DFT results

ordered In₀.₅Ga₀.₅AlO₃ (space group Cm), +1% biaxial strain in the (001) plane by HSE06@PBE → calculated E_g^dir 4.409 eV
CsLaZr₂O₆ (space group Amm2) by GGA-PBE → calculated E_g^dir 3.420 eV
Ga₂AlSb₃ (space group I4̄m2), +2.25% shear strain between [110] and [001] by GLLB-SC → calculated E_g^dir 0.406 eV
2H-tungsten(IV) sulfide by r2SCAN+rVV10 → calculated E_g^dir 1.898 eV [measured: smallest direct gap = 1.98 eV (300 K, A exciton transition energy, exciton binding not added)]